When interstitial O near the interface of SiO2 on Si(001) under 1.5% biaxial compression (0.1 Å into the Si from interface 1, bonded to 2 Si at charge 0, bonded to 2 Si at charge -2) is calculated with DFT-HSE06 (remark: one site in one model; one charge is only metastable; this method missed its lab check), the transition level above valence band of Si (0/-2) is 2.28 eV, the transition level below conduction band of Si (0/-2) is -1.34 eV, the transition level above valence band of amorphous SiO2 (0/-2) is 5.83 eV and the transition level below conduction band of amorphous SiO2 (0/-2) is 1.64 eV.